Computed values

r2SCAN shifted to the HSE06 gap run on La₂BiO₅ in C2, monoclinic finished: calculated energy difference ΔE (absorption onset minus band gap) = 0.55 eV, absorption threshold for vertical transitions at α = 10 μm⁻¹ = 2.88 eV, α_direct at λ = 589 nm = 0.00 per μm, limiting efficiency of a 0.5-micrometre-thick solar cell based on the direct absorption spectrum = 8.7 %